Simulation summary

## clean 2×1-reconstructed Si(001) surface containing rebonded SB steps, reaction SbH3(g) → SbH2* + H* (dissociative adsorption) at two neighbouring rebonded atoms at a step's foot (bare Si and bare Si), periodic surface cell, 4.73 nm²
r2SCAN+rVV10 results
remark: a structure isn't fully relaxed; the steps were kept buckled, though a level form with spins is lower in some methods
zero-point vibrational energy (ZPVE) correction to the reaction energy of the product relative to the separated reactants: 0.09 eV

## bare β-Si3N4(0001) surface, reaction Hf(NEtMe)4 → Hf(NEtMe)3* + NEtMe* (dissociative adsorption), periodic surface cell, 1.50 nm²
r2SCAN+rVV10 results
remark: other bonds change too
zero-point vibrational energy (ZPVE) correction to the reaction energy of the product relative to the separated reactants: 0.06 eV

## amorphous SiC:H with a hydrogen content of 42 at.% (simulation cell Si40C44H60), reaction Si-H + H2 → Si-H + H2 of one molecule with one Si-H bond, at one Si–H bond of length 1.49 Å chosen for a low saddle-point energy, with nearest neighbours 1 H and 3 C for the attacked atom and 1 Si for the leaving atom
r2SCAN+rVV10 results
remark: the glass is a bond-switching model; an exchange, so it measures only a rearrangement of the glass
ZPE correction to the reaction energy (relative to the free gas and the empty glass, by-product removed to the gas phase): 0.00 eV

## Ru(0001) with 8.9 F/nm² on the terrace, etch step *RuO + *F → RuOF(g) (the Ru is an adatom, and takes F from the terrace), 1.01 nm^2 surface supercell
r2SCAN+rVV10 results
remark: the initial surface has a lower form; the open-shell product is less sure
ZPE correction to ΔE_r to the separated products: -0.03 eV

## amorphous SiO2 with 4.1 Si-CH3 per nm², etch step (*O)2Si(CH3)2 + H2O(g) → (*O)Si(CH3)2(OH) + *OH (H2O breaking the Si-O back bond), at the Si that starts bonded to O at 1.64, O at 1.65, C at 1.84 and C at 1.85 Å, whose 1.64 Å bond breaks, 1.45 nm² cell
r2SCAN+rVV10 results
remark: may include the release of crowding strain; one patch of a glass that a learned potential made; one site of one small amorphous model
change in zero-point energy from the separated reactants to the product: 0.01 eV

## otherwise H-covered Si(111), reaction Cl* + H* → HCl(g) (recombinative desorption) at two neighbouring top atoms (Si-Cl and Ge-H), 1.15 nm² cell
r2SCAN+rVV10 results
remark: a state with two lone dangling bonds may have a lower, spin-polarized form
ZPE correction to the reaction energy, with separated products as the final state: -0.07 eV

## F-terminated α-Al2O3(0001) (15.3 F/nm²), ligand transfer F* + Si(CH3)3(NMe2) → NMe2* + SiF(CH3)3, which hands NMe2 to a top Al atom (originally bonded to 3 O and 3 F), 1.37 nm^2 surface supercell
r2SCAN+rVV10 results
remark: a surface atom is also pulled from its site; the product has a lower form
difference in zero-point vibrational energy between the separated products and the separated reactants: -0.01 eV

## Ge(111), with one H on each top Ge atom, etch step (*Ge)GeH3 + H(g) → *Ge• + GeH4(g) (H• breaking the last Ge-Ge back bond; once the site has reacted with 2 H2), 1.25 nm² cell
r2SCAN+rVV10 results
remark: may include the relief of strain in an etched pit
vibrational zero-point energy of the separated products relative to that of the separated reactants: 0.16 eV

## GaN(0001), with three F for every four top Ga atoms, etch step *GaF2 + *N + HF(g) + H2O(g) → *GaF2-F + *N-H + H2O(g) (HF splitting its H-F bond over GaF2 and N, with H2O as the proton's relay), 1.05 nm^2 surface supercell
r2SCAN+rVV10 results
remark: other bonds change too; the polar slab has an unscreened field
difference in zero-point vibrational energy between the separated products and the separated reactants: 0.13 eV

## amorphous SiN:H containing 20 at.% hydrogen (modeled as Si44N62H26), reaction Si-N + HF → Si-F + H-N of one molecule with one Si-N bond, single 1.78 Å bond chosen for low E_TS, 4 N around the attacked Si, 1 H and 2 Si around the leaving N, whose other bonds make 112° and 133° with this one
r2SCAN+rVV10 results
remark: the glass is a bond-switching model; the attacked bond doesn't fully break
zero-point energy correction to the reaction energy (relative to the free gas and the empty glass): 0.15 eV

## Mo(110) surface, no adsorbates or surface termination groups, reaction MoF6 → MoF5* + F* (dissociative adsorption), periodic surface cell, 1.12 nm²
r2SCAN+rVV10 results
remark: a structure isn't fully relaxed; other bonds change too
zero-point vibrational energy (ZPVE) correction to the reaction energy of the product relative to the separated reactants: -0.04 eV

## H-precovered 4H-SiC(0001) surface with bilayer steps, bare only where the reaction needs open sites, reaction Br* + H* → HBr(g) (recombinative desorption) at an atom of a step's edge and a top atom bonded to it (C-Br and Si-H), periodic surface cell, 2.62 nm²
r2SCAN+rVV10 results
ZPE correction to the reaction energy, with separated products as the final state: -0.10 eV

## AlN(10-10) surface terminated by one NH2 per top-layer Al and one H per top-layer N, reaction N-H* + N-AlCl2* → (N)2AlCl* + HCl (later ligand exchange; following N-H* + AlCl3 → N-AlCl2* + HCl; the grafted Al is bonded to one N and two NH2 of the surface), periodic surface cell, 0.93 nm²
r2SCAN+rVV10 results
remark: may be largely strain; other bonds change too
ZPE correction to the reaction energy, with separated products as the final state: -0.21 eV

## W(110) with 3.5 Cl per nm² on its terrace, etch step *WCl4 + *Cl → WCl5(g) (the W is an adatom, and takes Cl from the terrace), 1.13 nm² cell
r2SCAN+rVV10 results
remark: the open-shell product is less sure
ZPE correction to ΔE_r to the separated products: -0.03 eV

## wurtzite-structured ZnO(10-10) with no adsorbates, reaction Hf(NEtMe)4 → Hf(NEtMe)3* + NEtMe* (dissociative adsorption), periodic surface cell, 1.34 nm²
r2SCAN+rVV10 results
remark: charge probably enters the slab's conduction band, so it's sensitive to the k-mesh and method; other bonds change too
zero-point vibrational energy (ZPVE) correction to the reaction energy of the product relative to the separated reactants: -0.05 eV

## aminated monoclinic HfO2(001), with 3.8 bridging NH2 and 3.8 bridging OH per nm², etch step *Hf + *OH + HBr(g) → *Hf-Br + H2O(g) (HBr turning OH into H2O), 1.06 nm² cell
r2SCAN+rVV10 results
remark: other bonds change too; the surface is metastable, as it has a lower form
difference in zero-point vibrational energy between the separated products and the separated reactants: 0.04 eV